Simulation summary

AlO4Ta in Cmmm, No. 65, W_Ta defect, 1 in 4 by DFT-r2SCAN -> net spin moment of the cell 1 μB, largest spin moment on one atom 0.695 μB
Co6Fe6NiPt in P4mm, No. 99 by DFT-r2SCAN -> density of states within about 0.4 eV of the Fermi level 0.545 states/eV per atom, spin polarisation near the Fermi level -51.95 %, largest spin moment on one atom 3.107 μB